{"compound": "SbGaS2Te", "space_group": "Imm2", "method": "DFT (PBE)", "lowest optical phonon at the zone centre (negative if imaginary) [cm⁻¹]": -137.4}
{"compound": "willemite-II Si3N4", "space_group": "I-43d", "system": "at 1.5 GPa", "measured": "Si3N4 (amorphous) at ambient pressure: density 3.1 g/cm³", "method": "DFT (PBE)", "density [g/cm³]": 3.426, "mean distance to the nearest neighbour [Å]": 1.753, "shortest distance from Si to another atom [Å]": 1.753}
{"compound": "ordered Ba0.5Sr0.5Pt5", "space_group": "P6/mmm", "system": "+2% biaxial strain in the (0001) plane", "method": "LAK", "density of states within about 0.4 eV of the Fermi level [states/eV per atom]": 0.729, "energy relative to the unstrained cell [meV/atom]": 8.054, "mean in-plane stress, positive in tension [GPa]": 3.158}
{"compound": "GeSi2O6", "space_group": "C222", "method": "DFT (PBEsol)", "remark": "doubtful", "hole mass (harmonic mean over directions) [m_e]": 3.008}
{"compound": "Al3BiAsSb", "space_group": "P3m1", "method": "DFT (PBEsol)", "remark": "without LO-TO splitting", "highest zone-center phonon frequency [cm-1]": 347}
{"compound": "Ti2Zr2MoC5", "space_group": "R3m", "method": "DFT (PBEsol)", "lattice constant a [Å]": 3.146, "lattice constant c [Å]": 38.58, "density [g/cm³]": 6.542, "mean distance to the nearest neighbour [Å]": 2.203, "shortest distance from Ti to its first shell of neighbours [Å]": 2.181, "longest distance from Ti to its first shell of neighbours [Å]": 2.194}
{"compound": "WMoSe2Te2", "space_group": "P3m1", "system": "+1.5% biaxial strain in the (0001) plane", "method": "GW (G0W0 from PBE)", "calculated band gap [eV]": 0.9}
{"compound": "Cu2ZnSnS3Se", "space_group": "P1", "system": "P1 order with 42% unlike pairs", "method": "DFT (PBEsol)", "remark": "doubtful: the gap is so narrow that the bands may be crossed or inverted", "calculated band gap [eV]": 0.0}